Calculated properties

Cu1 Sc1 Te2 (space group P-421m, #113) by WC → computed VBM–CBM gap 0.3 eV
Al2 Bi1 P1 (space group I-42d, #122), [001] axis strained uniaxially by -3% by r2SCAN → avg. transverse strain ε_T 1.043 %
Br1 F2 Na1 (space group P63/mmc, #194), [0001] axis strained uniaxially by -0.5% by DD-r2SCANH → computed VBM–CBM gap 5.7 eV
Al1 Au1 Se2 (space group P42/m, #84) by mBJ → CBM effective mass 0.73 m_0
Cu4 Sc3 Y1 (space group P4/mmm, #123) by r2SCAN+rVV10 → density of states within about 0.2 eV of the Fermi energy 0.608 states/eV per atom
Al3 In1 Zn1 (space group Cm, #8) by HSE06 → density of states within about 0.2 eV of the Fermi energy 0.355 states/eV per atom, arithmetic mean of the Voigt and Reuss shear moduli 12.93 GPa, Young's modulus E in the Hill approximation 36.05 GPa, Poisson's ratio (Hill) 0.394, speed of sound (longitudinal, polycrystalline) 4.092 km/s, polycrystalline transverse sound velocity 1.712 km/s
Al4 As6 B1 In1 (space group P3m1, #156) by SevenNet-0 (machine-learned potential) → bulk modulus B_0 65 GPa
magnesium aluminium oxide spinel, (111)-plane biaxial strain: -2.4% by HSE06+BSE → 589 nm refractive index with excitonic contributions included 1.765 [experimental value: unstrained MgAl2O4 (spinel, Fd-3m): refractive index = 1.72 (visible light)]
Cu1 Pb1 Rh1 Ti1 (space group F-43m, #216) by revTPSS → V/N 16 Å³ per atom
MgV2Rh3 (space group P4/mmm) by PBEsol (remark: without LO-TO splitting) → ω_max(Γ) 291 1/cm
KLi2F3 (space group Immm) by HISS → computed min. direct gap 10.67 eV
C1 Ge3 (space group Imm2, #44) by PET-OMat-S (machine-learned potential) → arithmetic mean of the Voigt and Reuss shear moduli 24.07 GPa, Young's modulus E in the Hill approximation 64.62 GPa, Poisson's ratio (Hill) 0.342, hardness (Vickers, empirical estimate) 3.635 GPa, speed of sound (longitudinal, polycrystalline) 4.348 km/s, polycrystalline transverse sound velocity 2.130 km/s
ordered Mg0.5Hg0.5SnTe2 (space group P2/m, #10) by PET-OMAD-S (machine-learned potential) → arithmetic mean of the Voigt and Reuss shear moduli 18.19 GPa, Young's modulus E in the Hill approximation 48.44 GPa, Poisson's ratio (Hill) 0.332, speed of sound (longitudinal, polycrystalline) 3.199 km/s, polycrystalline transverse sound velocity 1.606 km/s, θ_D^el 175.3 K
VP (space group I41md) by PET-OMat-S (machine-learned potential) → softest optical mode frequency at q = 0 (negative if unstable) 218.3 1/cm
Al1 As1 Ga1 In2 N3 (space group Pm, #6) by HSE06 → V/N 16 Å³ per atom
ordered InP0.5As0.5 (space group P21/m, #11) by GAM → θ_D^el 251.2 K